titanium niobium nitride (Ti$_2$Nb$_2$N$_3$) [I4/mmm, No. 139] | r2SCAN | basal-plane ρ$_e$-ph at 300 K 32.31 μΩ·cm | phonon-limited resistivity along the c axis at 300 K 37.05 μΩ·cm | electron-phonon coupling constant λ 0.673 | mean free path of electrons at 300 K 3.454 nm
Zr2AgAl [I4/mmm] | r2SCAN | basal-plane ρ$_e$-ph at 300 K 24.33 μΩ·cm | phonon-limited resistivity along the c axis at 300 K 42.12 μΩ·cm | electron-phonon coupling constant λ 0.502 | mean free path of electrons at 300 K 4.392 nm